First-principles data

1. CrZrN₂ (space group C2/m, No. 12), spins 120° spiral: GGA-PBEsol net magnetic moment 0.0 μB per atom
2. Ru₂RhCo₄Ni (space group P4/mmm, No. 123): vdW-DF-C09 net magnetic moment 0.3 μB per atom
3. CrPd₂ (space group Fmmm, No. 69): rSCAN net magnetic moment 0.0 μB per atom
4. Ta₁₂FeOs₃ (space group I4/mmm, No. 139): GGA-PBEsol net magnetic moment 0.0 μB per atom
5. Pt₂NiAgCo₈ (space group P2/m, No. 10), -2% uniaxial strain along [010]: r²SCAN net magnetic moment 1.4 μB per atom
6. Fe₅CoNi (space group Cm, No. 8), -4.5% biaxial strain in the (100) plane: LDA net magnetic moment 2.1 μB per atom
7. Fe2N (space group P-3m1): GGA-PBEsol net magnetic moment 1.1 μB per atom [measured: Fe2N (ζ, Pbcn): saturation moment per atom = 0.033 μB]
8. VPt₃Se₆Te₂ (space group P3m1, No. 156), +1% uniaxial strain along [11-20]: LDA net magnetic moment 0.1 μB per atom
9. β-cobalt tetraborate, spins ferromagnetic: r²SCANh net magnetic moment 0.2 μB per atom
10. Cs₂RuCl₅Br (space group I4mm, No. 107), -0.75% uniaxial strain along [100]: GGA-PBEsol net magnetic moment 0.2 μB per atom
11. Mn₂Ru₃Pt₂Ni₃ (space group P4/mmm, No. 123): r²SCAN (remark: doubtful) net magnetic moment 1.0 μB per atom
12. MgCdCo₂Ni₂In₂ (space group P4̄m2, No. 115), at 2 GPa: r²SCAN net magnetic moment 0.4 μB per atom
13. Mn₃Sn (space group Pm3̄n, No. 223): HSE (remark: not the ground state) net magnetic moment 3.0 μB per atom
14. Sc₆CrIr₅ (space group Immm, No. 71), at 1.5 GPa: MVS net magnetic moment 0.3 μB per atom
15. FeCoPt₂ (space group P4/mmm, No. 123): AM05+SOC net magnetic moment 1.4 μB per atom
16. Zr₂FeIn (space group P4/mmm, No. 123): GGA-PBEsol net magnetic moment 0.2 μB per atom
17. Ni₂CoPb (space group F4̄3m, No. 216), on the lattice of Ni2CoSn: r²SCAN net magnetic moment 0.5 μB per atom
18. UPt₂In (space group I4/mmm, No. 139), +1% biaxial strain in the (001) plane: rev-vdW-DF2 net magnetic moment 0.0 μB per atom
19. H₄CuO₂F₂ (space group C2/m, No. 12): LAK net magnetic moment 0.1 μB per atom
20. FeCo₃B₄ (space group Pm, No. 6): LDA net magnetic moment 0.1 μB per atom
21. Pd₆FeAl₂ (space group Fmmm, No. 69): r²SCAN net magnetic moment 0.4 μB per atom
22. Ba3IrO6 (space group C2/m): vdW-DF-cx net magnetic moment 0.3 μB per atom
23. Co₆PdCu (space group Pmm2, No. 25): GGA-PBEsol net magnetic moment 1.2 μB per atom
24. Fe (space group Fm-3m), spins parallel: HSE net magnetic moment 2.8 μB per atom [measured: Fe (Im-3m): saturation moment per atom = 2.2 μB (bulk)]